## Cd2UO5 [C2/c, No. 15]
DFT (r2SCAN) results
total magnetic moment per atom: 0.00 μB per atom

## Tl4MnS3 [P3m1, No. 156]
DFT (r2SCAN) results
density: 6.82 g/cm3
decomposition energy ΔEd (compound minus competing phases): 29 meV per atom
energy of cohesion: 3.13 eV per atom

## TlAg2AlS4 [I-4, No. 82]
r²SCAN+rVV10 results
total magnetic moment per atom: 0.00 μB per atom

## Zr2WCo3 [R-3m]
DFT (r2SCAN) results
E_form: -0.13 eV per atom

## La2Cr2As2O3 [I4/mmm, No. 139], double counting: following, kelvin: 600
PBEsol+DMFT at 600 K, paramagnetic results
PM-phase electronic gap within DMFT: 0.0 eV
DMFT long-time local moment along one axis in the paramagnetic state, maximum over sites: 3.0 μ_B
largest single-axis instantaneous local moment from dynamical mean-field theory: 3.29 μ_B

## ZrCuSiAs-type LaZnAsO, gap: G0W0, wavelength: 808, thickness: 500
r²SCAN with independent particles and G0W0's gap results
spread of the absorption onset energy E_onset between polarisations: 0.59 eV
optical absorption coefficient α at 808 nm: 0.00 per μm
photovoltaic efficiency limit for an absorber thickness of 500 nm: 4.3 %
independent-particle electronic dielectric constant: 8.22

## RbBiF6 [R-3, No. 148]
DFT (r2SCAN) results
E_form: -2.40 eV per atom

## CsTh2Se6 [Immm, No. 71]
r²SCAN+rVV10 results
cell volume per atom: 30.6 Å³/atom